Calculated properties

Q: What does WC give for a sheet of SnNbS4?
A: The density of states within about 0.4 eV of the Fermi energy is 0.342 states/eV per atom.

Task: estimate the GGA-PBEsol result for a vanadium dopant on a W site (site 2 of 3) in ordered W0.5Mo0.5Si2 (P2) (site fraction 1/6).
Answer: substitution energy E_sub -0.81 eV

Task: estimate the PBE+D3(BJ) result for In substituting for Mo (site 3 of 4) in Mo4S5Se3 (P3m1) (1 in 12) (remark: doubtful).
Answer: total magnetic moment per cell 0.280 μ_B and maximum local spin moment 0.089 μ_B

Task: estimate the GGA-PBEsol result for Hf5C2N3 (C2/m).
Answer: density of states within about 0.4 eV of the Fermi energy 0.242 states/eV per atom

Task: estimate the r²SCAN result for the Ruddlesden–Popper TiLaKO4 (1 0 0) surface (9.5 Å slab).
Answer: electron affinity χ 1.76 eV

Task: estimate the GGA-PBE result for a Ga dopant on a Cd site (site 3 of 3) in ordered Cd0.75Zn0.25S0.5Se0.5 (Pm) (site fraction 1/12).
Answer: substitution energy E_sub 0.79 eV

Task: estimate the GGA-PBEsol result for ordered Zr0.5Ti0.5C (Pmmn).
Answer: density of states within about 0.2 eV of the Fermi energy 0.154 states/eV per atom

Q: What does rigid-ion Morse (force field) give for Zn3NiTiSiO8 (R3m)?
A: The bulk elastic modulus is 176 GPa.